DFT results

C4H8ClN5 [P-1] | r2SCAN+rVV10 | formation energy relative to the convex hull: 69 meV per atom | cohesive energy E$_c$: 4.45 eV/atom | mass per unit volume: 1.59 g/cm3
RbKMnCl6 [P312] | r2SCAN+U+rVV10 | conduction-band density-of-states effective mass: 8.4 m_0 | effective density of states for electrons at T = 300 K: 6.1e+20 cm^-3 | spacing of the two lowest conduction bands in the spin channel of the CBM: 0.00 eV | absolute energy difference between the majority- and minority-spin conduction band edges: 1.75 eV | m$_h$*: 27 m_0 | valence-band density-of-states effective mass: 23 m_0
B$_3$FeW [Cmcm] | r²SCAN | tungsten 5d density of states at the Fermi energy per eV per tungsten atom: 0.59 | iron 3d density of states at the Fermi energy per eV per iron atom: 0.79 | boron 2p density of states at the Fermi energy per eV per boron atom: 0.080
Al$_8$EuFe$_4$ [I4/mmm] | r²SCAN | V$_{zz}$(Eu): 10.6 ×10²¹ V/m² | Eu quadrupolar asymmetry parameter η$_Q$: 0.00 | absolute value of eQV_zz/h at the europium nucleus: 232 MHz | highest NQR transition frequency for Eu: 69.7 MHz | V$_{zz}$(Fe): -2.65 ×10²¹ V/m² | Fe quadrupolar asymmetry parameter η$_Q$: 0.45
Ni2HfGe [P63/mmc] | r²SCAN | interband imaginary permittivity ε″ at 3 eV: 12 | interband imaginary permittivity ε″ at 5 eV: 13
AuBa$_2$Ga$_5$ [Cmcm] | r²SCAN | free-carrier plasma energy without interband screening: 2.74 eV | minimum unscreened plasma energy over polarizations: 1.97 eV | position of the lowest plasmon resonance: 10.89 eV | solar absorptance α$_s$ (opaque): 47 % | visible light transmittance of a 10 nm film: 21 % | energy width ΔE of the hyperbolic window: 0.00 eV
C9H9BrCuN5 [P-1] | r2SCAN+rVV10 shifted to the HSE06 gap | static refractive index n(0): 1.83 | ion-clamped dielectric constant: 3.34 | n(589 nm): 1.88 | birefringence Δn at long wavelengths: 0.408 | Δn at 589 nm: 0.462 | Abbe number: 22
CoNbPtRh [Pmmm] | r²SCAN | niobium 4d density of states at the Fermi energy per eV per niobium atom: 0.39 | cobalt 3d density of states at the Fermi energy per eV per cobalt atom: 0.34 | rhodium 4d density of states at the Fermi energy per eV per rhodium atom: 0.21 | platinum 5d density of states at the Fermi energy per eV per platinum atom: 0.16
ordered ZnTe$_{0.125}$Se$_{0.875}$ [F-43m] | r²SCAN | shear modulus: 29.2 GPa | Young's modulus: 75.9 GPa | lateral contraction ratio ν: 0.30 | mass per unit volume: 5.33 g/cm3 | bulk modulus (K): 62.6 GPa | universal anisotropy index A^U: 0.79
AgBaIn$_4$Pd$_2$ [R-3m] | r²SCAN | average volume per atom: 24.1 Å3/atom
C17H13BF4N2O3 [P-1] | r2SCAN+rVV10 | nearest-neighbour C–H distance: 1.08 Å | nearest-neighbour C–O distance: 1.21 Å | nearest-neighbour C–N distance: 1.32 Å | minimum C–C interatomic distance: 1.36 Å | nearest-neighbour B–F distance: 1.39 Å
F$_5$FePu [C2/c] | r2SCAN+U | nearest-neighbour Fe–F distance: 1.98 Å | nearest-neighbour Pu–F distance: 2.25 Å
CaLa2Y3Te6 [C2/m] | r2SCAN+rVV10 | calcium 3d density of states at the Fermi energy per eV per calcium atom: 0.30 | lanthanum 5d density of states at the Fermi energy per eV per lanthanum atom: 0.93 | lanthanum 4f density of states at the Fermi energy per eV per lanthanum atom: 0.26 | yttrium 4d density of states at the Fermi energy per eV per yttrium atom: 1.03 | tellurium 5s density of states at the Fermi energy per eV per tellurium atom: 0.006 | tellurium 5p density of states at the Fermi energy per eV per tellurium atom: 0.071
Cl$_6$CsPbTb [P312] | r2SCAN+rVV10 | formation energy: -2.20 eV/atom
CoCuNi$_6$ [P4/mmm] | r²SCAN (remark: metallic, and in good metals electrons carry most of the heat) | bulk modulus divided by modulus of rigidity: 2.20 | v$_l$: 6.06 km s⁻¹ | sound velocity v$_T$ (shear mode): 3.22 km s⁻¹ | average speed of sound: 3.60 km s⁻¹ | T$_{Debye}$: 488 K | κ$_{ph}$,min: 1.4 W m⁻¹ K⁻¹
CsMgPbRb [P2$_1$/m] | r²SCAN | conduction-band effective mass: 0.15 m_0
CInMgY$_2$ [P4/mmm] | r²SCAN | V$_{zz}$(In): -3.84 ×10²¹ V/m² | In quadrupolar asymmetry parameter η$_Q$: 0.00 | absolute value of eQV_zz/h at the indium nucleus: 71.7 MHz | highest NQR transition frequency for In: 12.0 MHz | V$_{zz}$(C): 2.16 ×10²¹ V/m² | C quadrupolar asymmetry parameter η$_Q$: 0.00
BaRhSi [P4/nmm] | r2SCAN+rVV10 | Ba quadrupolar asymmetry parameter η$_Q$: 0.00 | Rh quadrupolar asymmetry parameter η$_Q$: 0.00 | Si quadrupolar asymmetry parameter η$_Q$: 0.00
AlTi$_3$W [C2/m] | r²SCAN (remark: metallic, and in good metals electrons carry most of the heat) | bulk modulus divided by modulus of rigidity: 2.20 | v$_l$: 5.58 km s⁻¹ | sound velocity v$_T$ (shear mode): 2.96 km s⁻¹ | average speed of sound: 3.31 km s⁻¹ | T$_{Debye}$: 388 K | κ$_{ph}$,min: 0.99 W m⁻¹ K⁻¹
C$_3$Nb$_4$Si$_3$Ti$_2$ [C2/c] | r²SCAN | titanium 3d density of states at the Fermi energy per eV per titanium atom: 0.78 | niobium 4d density of states at the Fermi energy per eV per niobium atom: 0.73 | silicon 3p density of states at the Fermi energy per eV per silicon atom: 0.24 | carbon 2p density of states at the Fermi energy per eV per carbon atom: 0.063
F$_2$ORu [Immm], Mössbauer signal from 99Ru nuclei | r2SCAN+rVV10 | chemical isomer shift of Ru relative to ruthenium metal: -0.38 mm/s | Ru quadrupole coupling constant: -0.85 mm/s | V$_{zz}$(Ru): -10.9 ×10²¹ V/m² | Ru quadrupolar asymmetry parameter η$_Q$: 0.20
Y2PdGa [P21/m] | r²SCAN | yttrium 4d density of states at the Fermi energy per eV per yttrium atom: 0.65 | palladium 4d density of states at the Fermi energy per eV per palladium atom: 0.14 | gallium 4s density of states at the Fermi energy per eV per gallium atom: 0.023 | gallium 4p density of states at the Fermi energy per eV per gallium atom: 0.75
Ga$_{12}$InY$_4$ [Im-3m] | r²SCAN | Drude plasma frequency: 4.49 eV | root mean square (RMS) electron velocity on the Fermi surface: 5.67 ×10⁵ m/s | resistivity–mean free path product (ρλ): 16.2 ×10⁻¹⁶ Ω m²
SrSn2Bi2 [P21/m] | r2SCAN+rVV10 | minimum Sn–Sn interatomic distance: 2.99 Å | nearest-neighbour Sn–Bi distance: 3.12 Å | minimum Bi–Bi interatomic distance: 3.16 Å | nearest-neighbour Sr–Bi distance: 3.50 Å
Pd2CuIn [Pmmn] | r²SCAN | In 5p electron count per atom (filled states): 2.2 | DOS-weighted average of E − E$_F$ over occupied In 5p states: -3.71 eV
CrMnSb2 [P-3m1] | r²SCAN | CIELAB lightness: 73 | redness (a*): -1 | CIELAB b*: 0.00 | metric chroma C*$_{ab}$: 1
Co2VSi [Fm-3m] | r²SCAN | cobalt 3d density of states at the Fermi energy per eV per cobalt atom: 0.27 | vanadium 3d density of states at the Fermi energy per eV per vanadium atom: 1.97 | silicon 3p density of states at the Fermi energy per eV per silicon atom: 0.075
Co$_2$Ga$_9$Sr [P6/mmm] | r²SCAN | product of resistivity and electron mean free path along the least favourable axis: 37.8 ×10⁻¹⁶ Ω m²
Bi$_2$K$_2$SrZn [Pmc2$_1$] | r2SCAN+rVV10 | solar absorptance α$_s$ (opaque): 62 % | visible light transmittance of a 10 nm film: 29 % | energy width ΔE of the hyperbolic window: 0.00 eV | ⟨ε$_2$^inter⟩ (800–2500 nm): 3.4
ScZr [Cmcm] | r²SCAN | real part of the dielectric function at 633 nm: 5.5 | dielectric loss factor ε″ at 633 nm wavelength: 30
La$_3$Ru$_3$Zn [P2$_1$/m] | r²SCAN | avg. Bader charge (La): 1.19 e | avg. Bader charge (Ru): -1.13 e | avg. Bader charge (Zn): -0.19 e
Ba$_4$Br$_{10}$Pb [Immm] | r2SCAN shifted to the HSE06 gap + SOC | static refractive index n(0): 1.90 | ion-clamped dielectric constant: 3.61 | n(589 nm): 1.96 | birefringence Δn at long wavelengths: 0.001 | Δn at 589 nm: 0.001 | Abbe number: 20